DFT results

| Formula | Symmetry | Theory | Energy of formation [eV/atom] | experiment |
|---|---|---|---|---|
| CuSe3Br | Pmna | AM05 | -0.13 | - |
| CsCl-type TmZn | - | PBE0 | -0.37 | - |
| RuO2 | Pa-3 | HSE06 | -0.96 | RuO2 (P42/mnm): formation enthalpy = -72.8 kcal/mol (298 K) |
| rock-salt SrO | Fm-3m | MACE-MPA-0 (a learned potential that was trained on PBE), at its own relaxed structure and not DFT's | -2.68 | formation enthalpy = -590.4 kJ/mol (298 K) |
| Na₃Li(SO₄)₂·6H₂O | R3c | LAK | -1.49 | - |
| K₄Ge(P₂S₆)₂ | C2/c | optB88-vdW | -0.72 | - |
| rocksalt tantalum carbide | Fm-3m | SCAN | -0.58 | formation enthalpy = -144.8 kJ/mol (face-centred cubic) |
| Sm₂Mn₃Sb₄S₁₂ | C2/m | r2SCAN+rVV10, corrected for spin-orbit coupling | -1.04 | - |
| spinel sodium molybdate | - | LAK | -2.33 | formation enthalpy = -368 kcal/mol, or -2.28 eV/atom (298 K) |
| Heusler Rh₂MnGe | Fm-3m | r2SCAN+D3 | -0.60 | - |
| siderite (iron carbonate) | R-3c | r2SCAN+rVV10 | -1.48 | formation enthalpy = -755.9 kJ/mol (siderite, 298 K) |
| α-Cd3P2 | P42/nmc | optB86b-vdW | -0.04 | formation enthalpy = -27.4 kcal/mol, or -0.238 eV/atom (298 K) |